formula & symmetry & functional & MLIP molecular adsorption energy of H$_{2}$ (MLIP-relaxed structures) [eV] \\
\hline
(100)-oriented orthorhombic Pd$_{30}$Zn$_{4}$As surface & Amm2, No. 38 & PET-MAD & -0.38 \\
(100)-oriented orthorhombic IrN$_{6}$F surface & Pnma, No. 62 & PET-MAD & -0.07 \\